Calculated properties

Q: What does rev-vdW-DF2 give for the reaction Ru(EtCp)(dmpd)* → Ru(cyclo[C(CHCH3)CHCHCHCH])(dmpd)* + H* on Ru(0001) precovered with 10.1 H per nm² (1.59 nm² cell, dmpd: 2,4-dimethylpentadienyl) (remark: the search may have missed a lower arrangement of the layer)?
A: The C–H distance in the transition state, breaking bond is 1.44 Å, the ν‡ (magnitude of the imaginary frequency, fixed slab) is 845 cm⁻¹, the transition-state net Bader charge of the adsorbate is -0.03 e and the ZPVE correction to the forward barrier height is -0.18 eV.